## H-covered 4H-SiC(0001), reaction Al(CH3)3(g) + H* → Al(CH3)2* + CH4(g) (exchange with a surface group; the two bonds swap partners) at a surface Si atom, 0.98 nm² cell
rev-vdW-DF2//r2SCAN+rVV10 results
remark: not checked against measurements
activation barrier relative to the adsorbed state: 1.54 eV
transition-state energy relative to the separated reactants: 1.17 eV
reverse barrier from the adsorbed products: 1.62 eV
effective energy barrier including the desorption step (largest climb from any state to any later state): 1.54 eV